Computed values

Compound, Space group, System, Method, Remark, Result
In1 Ir2 Y2, "Immm, orthorhombic", (100) in-plane biaxial strain of -3%, HSE06, -, density of states N(E) averaged over approximately EF ± 0.2 eV 0.471 states/eV per atom; strain energy 21.97 meV atom⁻¹; average in-plane stress (tensile positive) -5.778 GPa
Al4 Sc5 Y1, "P4/mmm, tetragonal", -, PET-OMat-S (machine-learned potential), -, shear modulus (VRH average) 34.38 GPa; VRH-averaged elastic modulus E 87.56 GPa; elastic constant C11 84.37 GPa; elastic constant C12 49.79 GPa; elastic constant C13 59.03 GPa; elastic constant C33 75.12 GPa
Cu1 F2 Na1, "R3̄m, rhombohedral", -, SevenNet-l3i5 (machine-learned potential), -, mean atomic volume 14.3 Å3/atom
Mg1 S2 Te2 Zn3, "R3m, rhombohedral", -, LDA, doubtful: it includes the strain energy of another functional's geometry, ΔEf -0.64 eV/atom
RbCdP, P4/nmm, -, PET-OMat-S+D3(BJ) (machine-learned potential), -, K0 29 GPa
F6 Mg1 Si1, "Fm3̄m, cubic", -, PBEsol, -, conduction-band effective mass 0.57 m₀
Al1 Ca1 Ga3, "I4mm, tetragonal", -, PET-OMAD-S (machine-learned potential), without LO-TO splitting, highest optical phonon frequency at Γ 339 cm-1
Cl1 I2, "P1, triclinic", -, HSE06+D3(BJ), -, highest phonon frequency at q = 0 for the cell used in the calculation 341.0 cm-1
Mg1 O6 Te1 Ti1, "P312, trigonal", -, PBEsol, without LO-TO splitting, highest optical phonon frequency at Γ 659 cm-1
Cl6 Na2 Pb1 Sn1, "R3, rhombohedral", -, r2SCAN+SOC, -, calculated bandgap energy 3.12 eV
Al2 As1 In1 Sb2, "P3m1, trigonal", -, HSE06, without LO-TO splitting, highest optical phonon frequency at Γ 334 cm-1
LaAuZnGa2, I-4m2, -, vdW-DF-cx, -, ΔEf -0.61 eV/atom
Ca1 Ni1 Si2 Zn1, "I4̄m2, tetragonal", -, LDA, -, mean atomic volume 15.4 Å3/atom
Ag1 Ti2, "I4/mmm, tetragonal", +2% strain applied along the [100] axis, r²SCAN, without LO-TO splitting, highest optical phonon frequency at Γ 296 cm-1
AgPd, P4/mmm, 3 + 3 superlattice, EAM (force field), -, mean atomic volume 15.9 Å3/atom
Ag1 Mg1 Rb1 Te2, "I4̄m2, tetragonal", -, LDA, without LO-TO splitting, highest optical phonon frequency at Γ 262 cm-1